Computed values

| Formula | Symmetry | Case | Method | Remark | Result |
|---|---|---|---|---|---|
| zircon (ZrSiO4) | - | Ni replacing Zr (Ni_Zr), site fraction 1/6 | DFT (PBEsol) | doubtful: the moment doesn't fit the electron count, so bands are partly filled on this k-mesh | net spin magnetization integrated over the cell 3.11 μB; highest spin magnetic moment among all atomic sites 1.577 μB |
| Mn2Co3Al | Cmmm | (100) surface, 7.9 Å film | HISS | - | computed band gap 0.0 eV |
| NbWIr6 | P-6m2 | Ti substituting for W, 1 in 6 | r2SCAN+rVV10 | doubtful: it includes the strain energy of another functional's geometry | substitutional energy -1.8 eV |
| tetragonal Cu1 O6 Ru1 Sr2 | I4/m | (100)-oriented surface, film thickness 5.2 Å | DFT (PBEsol) | doubtful | DOS within ~0.2 eV of EF 0.281 states/eV per atom; spin polarization near EF 13.44 % |
| tetragonal In3 S4 | I41/amd | Mg replacing In (Mg_In) (6-fold site), site fraction 1/12 | DFT (PBEsol) | - | DOS within ~0.4 eV of EF 0.281 states/eV per atom |
| trigonal O8 Si1 Sr1 V2 | P-3 | (10-10)-oriented surface, film thickness 9.2 Å | hybrid DFT (HSE06) | - | specific surface energy 0.7 J m⁻² |
| hexagonal gadolinium indate | P63cm | Mn replacing In (Mn_In), site fraction 1/6 | PBEsol+SOC | doubtful | net spin magnetization integrated over the cell 45.73 μB; highest spin magnetic moment among all atomic sites 6.740 μB; largest orbital moment magnitude on any atom 0.018 μB |
| cubic Cl6 Cs2 K1 Rh1 | Fm-3m | (110)-oriented surface, film thickness 7.4 Å | DFT (r2SCAN) | - | specific surface energy 0.2 J m⁻² |